Simulation summary

According to DFT-HSE06, CaNbSbO$_6$ [P$\bar{3}$1c] has a computed band gap of 4.42 eV.
According to r²SCAN+rVV10, CsTl$_2$HCl$_4$ [Fmm2] has a computed band gap of 2.34 eV.
At the DFT-HSE06 level, RbIrCl$_6$ [R$\bar{3}$m] shows a computed band gap of 1.14 eV.
According to DFT-HSE06, Ca$_2$Sb [I4/mmm] has a computed band gap of 0.43 eV.